Formula & Space group & Method & Result \\
\hline
tetragonal LiLuCr2O8 & I-4 & r2SCAN & density ρ 5.13 g cm⁻³; energy relative to the most stable decomposition products 36 meV per atom; cohesive energy 5.28 eV per atom \\
trigonal NaMg2PCl2 & P-3m1 & r2SCAN+rVV10 & magnetization M 0.00 μB per atom \\